Computed values

Experimentally, O2Ti (anatase, I41/amd) has a smallest direct gap of 3.5 eV. GW (G0W0 from PBE) predicts that O2Ti-II has a calculated smallest direct gap of 4.078 eV.